Compound; Symmetry; System; Theory; Remark; Result
N_O defect in a-In-Ga-Zn-O with a cation ratio of In:Ga:Zn = 3:2:1; -; at an O site originally bonded to Ga at 1.97 Å, In at 2.12 Å, In at 2.19 Å, In at 2.22 Å; HSE06 (relaxed in HSE06); "a learned potential made the glass; not checked against measurements, and a related check on crystals missed; the RPA puts such levels lower in energy; one site in one model"; (-/+) defect level below the bottom of the conduction band 0.87 eV
H/Si(100)-(2×1) at 1 ML coverage (one H on each dimerized Si); -; "band of the C-C stretch of CH3 bonded to C (mixed with the wag of CH2 bonded to C and Si; one mode per cell) at the reacting site after the step Si-H* + Si(nPr)Cl3 → Si-Si(nPr)Cl2* + HCl, 1.2 nm² cell"; r²SCAN+rVV10; the product may have lower forms; "mean bond length ⟨r⟩ of the stretching bonds 1.524 angstrom; Cartesian interatomic force constant along the bond 18.2 eV/Å²; proportion of the band due to the named motion 53 %"
SiH₄ on H-covered Ru(0001) (θ_H = 1 ML, fcc hollows); -; coverage 0.99 per nm², intact; r²SCAN+rVV10; -; "minimum nonbonded Si(ads)···Ru(surf) distance 4.30 angstrom; largest change in d(Si–H) from the free to the adsorbed molecule 0.002 angstrom"
zinc-blende GaP; F-43m; Y on Ga's site, neutral; r²SCAN; -; Y displacement from the ideal lattice site 0.00 angstrom
the gas-phase dissociative electron attachment e⁻ + Pt(CO)2(PF3) → Pt(CO)2 + PF3⁻; -; -; PBE0-D3(BJ)//ωB97X-D3(BJ); not checked against measurements; thermochemical threshold at 0 K 1.33 eV
copper dialuminide (CuAl₂); I4/mcm; freestanding 0.8-nm-thick (100)-oriented thin film, 8 atomic layers, both faces Al-terminated and cut 1.09 Å above the next Al layer; PBEsol on rescaled r²SCAN geometries; this method missed its lab check on elements' work functions; electron work function 4.35 eV
splitting of a free SbOBr molecule into neutral SbBr and O fragments; -; -; CCSD(T)//ωB97X-D3(BJ); not checked against measurements; energy required to break the bond at T = 0 K 4.49 eV
S/RuAl(100) (Al-terminated surface); -; 1.4 S atoms/nm², most stable site; rev-vdW-DF2; -; "S vibrational frequency (lowest of three modes, frozen lattice) 83 cm⁻¹; frequency ν of the second stiffest of the three localized S modes with the host held fixed 89 cm⁻¹; S local vibrational mode (LVM) frequency, highest of three, host frozen 217 cm⁻¹"